## CGaNb2 MAX phase, single phosphorus impurity atom
r2SCAN results
P solution energy E_sol: -0.71 eV
dissolution energy of phosphorus at saturation: 1.04 eV
change in crystal volume on incorporating a single phosphorus impurity: -3.3 Å3

## Ti5MoN6 (C2/m), dilute P solute
r2SCAN results
P solution energy E_sol: 2.73 eV
dissolution energy of phosphorus at saturation: 4.15 eV
change in crystal volume on incorporating a single phosphorus impurity: 11.9 Å3

## hexagonal NSi3Ta5 (P6_3/mcm, no. 193), single phosphorus impurity atom
r2SCAN results
P solution energy E_sol: -0.52 eV
dissolution energy of phosphorus at saturation: 0.74 eV
change in crystal volume on incorporating a single phosphorus impurity: -1.6 Å3